DFT results

Crystal	Symmetry	Case	Method	Remark	Result
tetragonal Ti2Ru2CoCuAl2	P-4m2	ordered, space group P-4m2, 33% unlike pairs	r²SCAN	doubtful	configurational energy relative to the ordered P-4m2 structure containing 100% unlike pairs -27.55 meV per atom
tetragonal Pu2SOH2	P-4m2	-	r²SCAN	-	density of states N(E) averaged over approximately E_F ± 0.2 eV 0.514 states/eV per atom; spin polarisation in the vicinity of the Fermi level 99.69 %; largest local spin magnetic moment μ_spin 5.009 μ_B
monoclinic InHf5N4	C2/m	-	PET-OMat-S (machine-learned potential)	without LO-TO splitting	maximum zone-center phonon frequency (no LO-TO splitting) 533 1/cm
monoclinic Cr6CSe2	C2/m	lattice fixed to that of Ti6CSe2	PBEsol	doubtful	mean NN distance 2.138 Å; average distance from the Cr site to its first coordination shell 2.244 Å
CaZnCdTeO6	R3	-	r²SCAN	-	median optical transition energy 9.476 eV
orthorhombic CrRuP	Pnma	-	PBEsol+DMFT	-	highest long-lived on-site d-electron moment in the paramagnetic (PM) phase 3.175 μ_B; largest unscreened (instantaneous) d-shell local moment 3.495 μ_B
orthorhombic CoGe2	Cmce	-1% uniaxial deformation along [100]	CHGNet 0.3.0 (machine-learned potential)	-	volume 15 Å3/atom
rhombohedral FrK2Hg3Sb2	R-3m	-	r²SCAN	-	ρ 6.809 g/cm3; mean NN distance 3.289 Å; unit-cell parameter a 6.337 Å; unit-cell parameter c 24.12 Å; mean distance between the mercury site and the 2 closest atoms 3.029 Å
monoclinic Li4NiPtSe4	Cm	-	GW (G₀W₀@r2SCAN)	-	computed VBM–CBM gap 1.3 eV
orthorhombic Rh3Co4Ni	Pmm2	-	SevenNet-0 (machine-learned potential)	-	B_0 202 GPa
cubic Sr2HfTiO6	Fm-3m	pressurized to 10 GPa	PBEsol	doubtful	m_h* (harmonic average over directions) 1.150 m0
tetragonal Fe2Pt5Zn	I4/mmm	lattice fixed to that of Fe2Ni5Zn	r²SCAN	-	computed VBM–CBM gap 0.0 eV